DFT results

With PBE+U, we obtain for LiCoF4 [Pnc2] a total magnetic moment per atom of 0.0 Bohr magnetons per atom.
Calculations on murdochite-type Mg6MnO8 with r2SCAN+U yield a total magnetic moment per atom of 0.0 Bohr magnetons per atom.
Calculations on Ca2VN3 [C2/c] with r²SCAN yield a total magnetic moment per atom of 0.0 Bohr magnetons per atom.
With r2SCAN+rVV10, we obtain for trigonal LiAcSe2 [P3m1] a total magnetic moment per atom of 0.0 Bohr magnetons per atom.